When intermetallic Sc3Co6Cd2In [C2/m, #12] is calculated with rev-vdW-DF2, the density of states within about 0.4 eV of the Fermi level is 1.055 states/eV per atom, the spin polarisation near the Fermi level is -14.05 % and the largest spin moment on one atom is 0.172 μB.
We ran r2SCAN+rVV10 on La2AlTe [P4/mmm] (on the lattice of La2GaTe) and found that its density of states within about 0.2 eV of the Fermi level is 0.761 states/eV per atom and its mean Fermi velocity is 3.417 10⁵ m/s.
When La2InGa [P4/mmm] is calculated with r2SCAN+D3(BJ), the volume is 28.3 Å³ per atom.
When BaZnTe2O7 [Ama2, #40] (biaxially strained by -1% in the (001) plane) is calculated with r2SCAN meta-GGA (remark: without LO-TO splitting), the top optical phonon is 798 cm⁻¹.
When intermetallic YZnGa5 [P4/mmm, #123] is calculated with HISS, the volume is 18.9 Å³ per atom.
We ran DFT (PBEsol) on the indium gallium arsenide In4GaAs5 [Imm2, #44] and found that its shear modulus (Hill average) is 28.89 GPa, its Young's modulus (Hill average) is 74.26 GPa, its Poisson's ratio (Hill average) is 0.285, its Vickers hardness (empirical estimate) is 4.362 GPa, its longitudinal speed of sound in a polycrystal is 4.161 km/s and its transverse speed of sound in a polycrystal is 2.280 km/s.
We ran PET-MAD-S 1.6+D3(BJ) (machine-learned potential) on the hafnium zirconium rhodium phosphide HfZrRh2P2 [R3m, #160] and found that its energy of formation is -1.14 eV per atom.
We ran PET-OMat-S (machine-learned potential) on intermetallic Zr4Mo4Al3Ga [Amm2, #38] (biaxially strained by +1.2% in the (001) plane) and found that its lowest optical phonon at the zone centre (negative if imaginary) is 56.89 cm⁻¹.
When YAgSeS [P3m1, #156] (biaxially strained by +1% in the (0001) plane) is calculated with r2SCANh, the calculated band gap is 2.76 eV.
We ran r2SCAN meta-GGA on Cu2CdGeSSe3 [Cm, #8] and found that its lattice constant a is 8.055 Å, its lattice constant b is 8.075 Å, its lattice constant c is 6.760 Å, its density is 5.430 g/cm³, its mean distance to the nearest neighbour is 2.355 Å and its β of the conventional cell is 126.1 °.
When GeSi3C4 [P-4m2, #115] (+3% axial strain along [001] at fixed cross-section) is calculated with PET-OMat-S (machine-learned potential), the energy relative to the unstrained cell is 10.71 meV/atom and the uniaxial stress, positive in tension is 10.41 GPa.
When Ge2SSe3 [P-1] is calculated with r2SCAN+rVV10, the density is 5.054 g/cm³, the mean distance to the nearest neighbour is 2.483 Å, the lattice constant a is 6.576 Å, the lattice constant b is 7.093 Å, the lattice constant c is 7.093 Å and the mean distance from the Ge site to its 6 nearest neighbours is 2.517 Å.
We ran GLLB-SC on the tin silicide SnSi7 [I-42m, #121] (under 4 GPa pressure) and found that its calculated smallest direct gap is 0.886 eV.
When intermetallic TiGa2Al [I-4m2, #119] is calculated with r2SCAN meta-GGA, the density of states within about 0.2 eV of the Fermi level is 0.344 states/eV per atom, the mean Fermi velocity is 5.862 10⁵ m/s, the Drude plasma energy (mean over directions) is 4.702 eV, the Drude plasma energy (in the basal plane) is 4.873 eV, the Drude plasma energy (along c) is 4.341 eV and the resistivity times mean free path, ρλ (mean over directions) is 14.30 10⁻¹⁶ Ω m².
When Mn [R-3m] (at 10 GPa) is calculated with r2SCAN meta-GGA, the lowest optical phonon at the zone centre (negative if imaginary) is 122.5 cm⁻¹.
We ran DFT (PBEsol) on In5AlP4Sb2 [P3m1, #156] (under uniaxial strain of +0.75% in the [1-100] direction) and found that its volume is 27.4 Å³ per atom.
We ran HSE06 hybrid DFT on the tantalum tungsten boride Ta2WB6 [R-3m, #166] and found that its energy of formation is -0.49 eV per atom.
When the strontium magnesium zinc silicide SrMgZn2Si2 [P-3m1, #164] is calculated with DFT (PBEsol), the resistivity at 300 K is 61.7 μΩ cm.
When YScIn2N4 [P4/mmm] (+2.4% biaxial strain in the (001) plane) is calculated with MS-PBEl, the calculated band gap is 0.00 eV.
We ran r2SCAN+SOC on BaMn2Bi2 [P-3m1] (remark: not the ground state) and found that its net moment is 1.98 μB per atom.
We ran MACE-MPA-0 (machine-learned potential) on InAgSSe [R-3m] (remark: without LO-TO splitting) and found that its top optical phonon is 245 cm⁻¹.
When Ga2AlB2N5 [R3m, #160] is calculated with DFT (PBEsol), the elastic Debye temperature is 764.6 K.
We ran r2SCAN+D3(BJ)-ATM on ilmenite LiNbO3 (biaxially strained by +1% in the (0001) plane) and found that its calculated band gap is 4.39 eV. Measurements on unstrained LiNbO3 (trigonal, R3c) find a band gap of 4.0 eV.
We ran PET-OMat-S (machine-learned potential) on the lanthanum palladium tin arsenide La2Pd2SnAs [P-6m2, #187] (under 2 GPa pressure) and found that its lowest optical phonon at the zone centre (negative if imaginary) is -42.47 cm⁻¹.